First-principles data

Formula; Symmetry; System; Functional; Energy above the competing phase assemblage at the GGA-PBEsol level [meV per atom]
YCoGa2; Cmcm; compare: mixture; PBEsol against the same mixture; -41
BaAl2TeI6; P1; compare: mixture; PBEsol against the same mixture; 25
SrZn4Al; Cmmm; compare: mixture; PBEsol against the same mixture; 17
RuCu4Al7; R-3m; compare: mixture; PBEsol against the same mixture; 42